DFT results

GGA-PBEsol predicts that a platinum dopant on a silicon site in stannite Cu2HgSiTe4 (1 in 5) has a ΔE_sub of 0.48 eV.